Compound	Space group	System	experiment	Theory	Remark	Result
V₃Ag₄	#191	-	-	PET-MAD-S 1.6 (machine-learned potential)	-	elastic constant C44 6.58 GPa; Poisson's ratio (Hill average) 0.406; longitudinal speed of sound in a polycrystal 4.035 km/s; transverse speed of sound in a polycrystal 1.609 km/s; elastic Debye temperature 215.7 K
TiTaNb2Ge2	P4mm	-	-	PBEsol	-	volume 17 Å³/atom
Pd₃Au	#139	(100) in-plane biaxial strain of -2.25%, no out-of-plane cell relaxation	-	SCAN+rVV10	-	density of states within about 0.2 eV of the Fermi level 1.386 states/eV per atom; mean Fermi velocity 2.699 10⁵ m/s; energy relative to the unstrained cell 20.03 meV/atom; mean in-plane stress, positive in tension -10.47 GPa
Rb₂HOCl	#11	-	-	PBEsol	doubtful	hole mass (harmonic mean over directions) 7.718 m_e
Sc₂TeSe₃	#115	fixed Y₂TeSe₃ cell	-	HSE06	-	computed band gap 0.0 eV
CaTiO₃	#148	-	CaTiO3 (orthorhombic perovskite, Pnma): density = 4.03 g/cm³ (from X-ray cell)	r2SCAN	-	density 3.732 g/cm³; mean distance to the nearest neighbour 1.960 Å; lattice constant a 5.285 Å; lattice constant c 15.01 Å; mean distance from the Ti site to its 6 nearest neighbours 1.990 Å
Pd₄AuSn	#12	-	-	HSEsol	-	density of states within about 0.2 eV of the Fermi level 0.295 states/eV per atom
CdZn₆S₇	#160	-	-	PBEsol	-	lowest optical phonon at the zone centre (negative if imaginary) 31.86 cm⁻¹; mean electronic relative permittivity 6.173; mean lattice thermal conductivity at 300 K 13.63 W/(m K); lattice thermal conductivity across the c axis at 300 K 15.40 W/(m K); lattice thermal conductivity along the c axis at 300 K 10.11 W/(m K); mean lattice thermal conductivity at 300 K with a single isotope of each element 14.72 W/(m K)